We ran MS2 on RbAuIBr2 (space group P-1) (remark: doubtful: it includes the strain energy of another functional's geometry) and found that its energy of mixing from RbAuI3 and RbAuBr3 in the C2/m structure is -2.977 meV/atom.